Simulation summary

crystal, space group, system, functional, result
GaInAs2, #156, "neutral As self-interstitial, 36-atom supercell, referenced to the pure elements", DFT (PBEsol), defect formation energy 2.07 eV
InAl3P2AsSb, #25, -, DFT (PBEsol), VRH shear modulus G 35.50 GPa; Hill Young's modulus E_H 90.86 GPa; Γ-point frequency of the computational cell's topmost phonon branch 399.5 cm⁻¹; mixing energy relative to In4P2AsSb and Al4P2AsSb in the Pmm2 structure 6.233 meV atom⁻¹; Voigt-Reuss-Hill Poisson ratio ν_VRH 0.280; H_V (empirical estimate) 5.361 GPa
cubic sodium selenoantimonate, -, "(001)-oriented surface, 14.8 Å thick film", DFT (PBE), calculated direct band gap 1.171 eV
SnGe, P3m1, "In substituting for Sn (site 2 of 4), under +1% of biaxial strain in the (0001) plane, 25% In", DFT (PBEsol), a-axis length 4.346 Å; lattice constant c 14.40 Å; average distance from the dopant site to its 4 nearest neighbors 2.784 Å; relative change in volume per atom 1.510 %